Simulation summary

compound & functional & shortest interfacial contact distance [Å] & interface dipole (ID) [eV] \\
\hline
film of tetragonal ZrH2(101) on enargite Cu3AsS4(110) & r2SCAN+rVV10 & 2.39 & -1.15 \\